PBEsol on rescaled r2SCAN geometries (VASP) predicts that Cd substituting for In at an intrinsic stacking fault (ISF) on (111) in InSb (F-43m) (net charge -1, measured from its energy in the bulk on whichever side of the polar fault is lower in energy) (remark: not checked against measurements; uncertain by about 0.005 eV from the potential step across the fault) has a site energy ΔE in a hexagonal (h) stacking environment, 0.5 Å from the centre of the planar defect towards the cation-terminated face of 0.016 eV and a segregation energy E_seg (negative if favourable) in locally hexagonal stacking, 3.3 Å from the fault centre on the anion-face side of 0.001 eV. RPBE on rescaled PBEsol geometries gives the Cd impurity on the (111) surface of Pd (Fm-3m) (with respect to substitutional Cd on a mid-terrace top-layer Pd site, unreconstructed stepped (332) surface with 12.7 Å wide terraces separated by close-packed, {111}-microfaceted B steps, one Cd every 8.2 Å along the step direction) (remark: not checked against measurements) a site energy E_site of an impurity substituting for a host Pd atom in the step-edge row of -0.15 eV, a site energy for substitution of a top-layer Pd atom at the foot of the step of 0.16 eV, a site energy as a step-attached adatom (extra Pd atom referenced to the bulk) of 0.11 eV and a site energy of the solute adsorbed on the terrace, with a bulk reservoir for the extra palladium atom of 0.60 eV. HSE06 on r2SCAN geometries (VASP) gives substitutional Se on the Si site at the (4,4) quadruple Shockley stacking fault on the (0001) plane in SiC (P6_3mc) (4H phase, Zhdanov symbol read toward the Si-terminated face, defect charge 0, with respect to its quasi-cubic bulk site) (remark: not checked against measurements; a lower structure may be missing) a segregation energy E_seg (negative if favourable) in locally hexagonal stacking, 0.9 Å from the fault centre on the anion-face side of 0.208 eV and a site energy at 1.6 Å from the fault center toward the cation face (cubic stacking) of -0.039 eV. r2SCAN (VASP) predicts that Se_As at the (111) extrinsic stacking fault in GaAs (F-43m) (net charge +1, measured from its energy in the bulk on whichever side of the polar fault is lower in energy) (remark: not checked against measurements; uncertain by about 0.005 eV from the potential step across the fault) has a site energy at 1.2 Å from the fault center toward the cation face (cubic stacking) of -0.004 eV, a segregation energy E_seg (negative if favourable) in locally hexagonal stacking, 2.0 Å from the fault centre on the anion-face side of -0.024 eV, a site energy ΔE in a hexagonal (h) stacking environment, 4.5 Å from the centre of the planar defect towards the cation-terminated face of -0.024 eV, an E_site (cubic stacking, 5.3 Å from the fault midplane toward the anion face) of -0.004 eV and an E_site (cubic stacking, 8.6 Å from the fault midplane toward the anion face) of 0.003 eV. HSE06 on r2SCAN geometries (VASP) gives Hf on Ge's site at the I3 (T2) stacking fault on (0001) in Ge (P63/mmc) (charge 0, relative to its site in the bulk) (remark: not checked against measurements) an E_seg (hexagonal stacking, 1.2 Å from the fault midplane) of 0.093 eV, a segregation energy in a cubic-stacked layer 2.1 Å from the fault centre of 0.133 eV and an E_seg (hexagonal stacking, 5.3 Å from the fault midplane) of 0.079 eV. PBEsol on rescaled r2SCAN geometries (VASP) gives Ga substituting for Ag at an intrinsic stacking fault (ISF) on (111) in Ag (Fm-3m) (referenced to the corresponding site in the bulk crystal) (remark: not checked against measurements) an E_seg (hexagonal stacking, 1.2 Å from the fault midplane) of -0.036 eV and a segregation energy in a cubic-stacked layer 3.6 Å from the fault centre of -0.012 eV. PBEsol on rescaled r2SCAN geometries (VASP) predicts that silicon on a phosphorus site at a coherent twin boundary (CTB) on (111) in GaP (F-43m) (rotational twin, q = -1, referenced to the corresponding bulk site on the polar fault's low-energy side) (remark: not checked against measurements; uncertain by about 0.005 eV from the potential step across the fault) has a site energy ΔE in a hexagonal (h) stacking environment, 1.2 Å from the centre of the planar defect towards the cation-terminated face of 0.008 eV, an E_site (cubic stacking, 2.0 Å from the fault midplane toward the anion face) of 0.005 eV and a site energy at 4.3 Å from the fault center toward the cation face (cubic stacking) of -0.002 eV. DFT-PBEsol predicts that the Cu impurity on the (110) surface of W (Im-3m) ((5 4 -1) vicinal without reconstruction, 11.6 Å wide terraces separated by steps running along [1-11], Cu–Cu spacing 8.2 Å parallel to the steps, with respect to Cu replacing an outermost-layer W atom midway between steps) (remark: not checked against measurements) has a site energy E_site of an impurity substituting for a host W atom in the step-edge row of -0.47 eV, a site energy for substitution of a top-layer W atom at the foot of the step of 0.69 eV, a site energy as a step-attached adatom (extra W atom referenced to the bulk) of -0.66 eV and a site energy of the solute adsorbed on the terrace, with a bulk reservoir for the extra tungsten atom of -0.12 eV. r2SCAN (VASP) gives Cd on Ga's site at the antiphase boundary on (110) in GaSb (F-43m) (charge -1, relative to its site in the bulk) (remark: not checked against measurements) an E_seg (1.0 Å from the fault midplane, coordinated by 1 Ga + 3 Sb) of 0.266 eV, a relative energy of the site adjacent to 4 antimony atoms at a distance of 3.3 Å from the middle of the fault of -0.027 eV and a relative energy of the site adjacent to 4 antimony atoms at a distance of 5.4 Å from the middle of the fault of 0.012 eV. r2SCAN+rVV10 on rescaled PBEsol geometries gives the solute Ag on the (111) surface of Cu (Fm-3m) (unreconstructed, with the B step (close-packed, with a triangular microfacet), on the vicinal (332) surface with terraces 11.7 Å wide, one Ag per 7.6 Å of step, relative to Ag in place of a top-layer Cu atom in the terrace's middle) (remark: not checked against measurements) a site energy E_site of an impurity substituting for a host Cu atom in the step-edge row of -0.18 eV, a site energy for substitution of a top-layer Cu atom at the foot of the step of 0.32 eV, a site energy as a step-attached adatom (extra Cu atom referenced to the bulk) of -0.01 eV and a site energy of the solute adsorbed on the terrace, with a bulk reservoir for the extra copper atom of 0.49 eV. PBEsol on rescaled r2SCAN geometries (VASP) predicts that tungsten on an aluminum site at a coherent twin boundary (CTB) on (111) in Al (Fm-3m) (referenced to the corresponding site in the bulk crystal) (remark: not checked against measurements; the reference site may not be converged) has an E_seg (hexagonal stacking, 0.0 Å from the fault midplane) of -0.053 eV and a segregation energy in a cubic-stacked layer 2.3 Å from the fault centre of 0.231 eV. PBEsol on rescaled r2SCAN geometries (VASP) gives zirconium on a silicon site at a coherent twin boundary (CTB) on (111) in Si (Fd-3m) (charge state 0, relative to its bulk site) (remark: not checked against measurements; a lower structure may be missing) an E_seg (hexagonal stacking, 1.2 Å from the fault midplane) of 0.312 eV and a segregation energy in a cubic-stacked layer 2.0 Å from the fault centre of -0.577 eV. r2SCAN (VASP) predicts that Te substituting for P at an intrinsic stacking fault (ISF) on (111) in InP (F-43m) (net charge +1, measured from its energy in the bulk on whichever side of the polar fault is lower in energy) (remark: not checked against measurements; uncertain by about 0.005 eV from the potential step across the fault) has a segregation energy E_seg (negative if favourable) in locally hexagonal stacking, 0.4 Å from the fault centre on the anion-face side of 0.005 eV, a site energy ΔE in a hexagonal (h) stacking environment, 3.0 Å from the centre of the planar defect towards the cation-terminated face of -0.009 eV, an E_site (cubic stacking, 3.9 Å from the fault midplane toward the anion face) of 0.027 eV and an E_site (cubic stacking, 10.7 Å from the fault midplane toward the anion face) of 0.032 eV. PBEsol on rescaled r2SCAN geometries (VASP) predicts that B substituting for C at an intrinsic stacking fault (ISF) on (111) in C (Fd-3m) (charge state -1, relative to its bulk site) (remark: not checked against measurements) has an E_seg (hexagonal stacking, 0.3 Å from the fault midplane) of -0.104 eV and an E_seg (hexagonal stacking, 1.8 Å from the fault midplane) of -0.074 eV. PBEsol on rescaled r2SCAN geometries (VASP) gives Mg on Al's site at the antiphase boundary on (111) in Al3Sc (Pm-3m) (with a shift of 1/2[1-10], relative to its site in the bulk) (remark: not checked against measurements) an E_seg (1.1 Å from the fault midplane, coordinated by 8 Al + 4 Sc) of 0.085 eV and an E_seg (1.1 Å from the fault midplane, coordinated by 9 Al + 3 Sc) of -0.256 eV. r2SCAN (VASP) gives Se substituting for Sb at an intrinsic stacking fault (ISF) on (111) in AlSb (F-43m) (net charge +1, measured from its energy in the bulk on whichever side of the polar fault is lower in energy) (remark: not checked against measurements; uncertain by about 0.005 eV from the potential step across the fault) a segregation energy E_seg (negative if favourable) in locally hexagonal stacking, 0.5 Å from the fault centre on the anion-face side of 0.005 eV, a site energy ΔE in a hexagonal (h) stacking environment, 3.1 Å from the centre of the planar defect towards the cation-terminated face of 0.004 eV, an E_site (cubic stacking, 4.0 Å from the fault midplane toward the anion face) of 0.007 eV and an E_site (cubic stacking, 11.2 Å from the fault midplane toward the anion face) of 0.006 eV. DFT-PBEsol predicts that the solute Au on the (111) surface of Ni (Fm-3m) (unreconstructed, with the A step (close-packed, with a square microfacet), on the vicinal (557) surface with terraces 12.0 Å wide, one Au per 7.3 Å of step, relative to Au in place of a top-layer Ni atom in the terrace's middle) (remark: not checked against measurements) has a site energy E_site of an impurity substituting for a host Ni atom in the step-edge row of -0.20 eV, a site energy for substitution of a top-layer Ni atom at the foot of the step of 0.22 eV, a site energy as a step-attached adatom (extra Ni atom referenced to the bulk) of 0.02 eV and a site energy of the solute adsorbed on the terrace, with a bulk reservoir for the extra nickel atom of 0.78 eV. RPBE on rescaled r2SCAN geometries (VASP) gives Si substituting for Ru at an intrinsic stacking fault (ISF) on (111) in Ru (Fm-3m) (referenced to the corresponding site in the bulk crystal) (remark: not checked against measurements; the reference site may not be converged) an E_seg (hexagonal stacking, 1.1 Å from the fault midplane) of 0.253 eV, a segregation energy in a cubic-stacked layer 3.2 Å from the fault centre of 0.102 eV and a segregation energy in a cubic-stacked layer 5.4 Å from the fault centre of -0.044 eV. HSE06 on r2SCAN geometries (VASP) predicts that Ti substituting for In at an intrinsic stacking fault (ISF) on (111) in InAs (F-43m) (net charge +1, measured from its energy in the bulk on whichever side of the polar fault is lower in energy) (remark: not checked against measurements; uncertain by about 0.005 eV from the potential step across the fault) has a site energy ΔE in a hexagonal (h) stacking environment, 0.4 Å from the centre of the planar defect towards the cation-terminated face of -0.049 eV and a segregation energy E_seg (negative if favourable) in locally hexagonal stacking, 3.1 Å from the fault centre on the anion-face side of -0.029 eV. PBEsol on rescaled r2SCAN geometries (VASP) predicts that In on Al's site at the intrinsic stacking fault on (111) in AlN (F-43m) (charge 0, relative to its site in the bulk) (remark: not checked against measurements) has a site energy ΔE in a hexagonal (h) stacking environment, 0.3 Å from the centre of the planar defect towards the cation-terminated face of 0.150 eV, a segregation energy E_seg (negative if favourable) in locally hexagonal stacking, 2.2 Å from the fault centre on the anion-face side of 0.059 eV and an E_site (cubic stacking, 4.7 Å from the fault midplane toward the anion face) of -0.002 eV.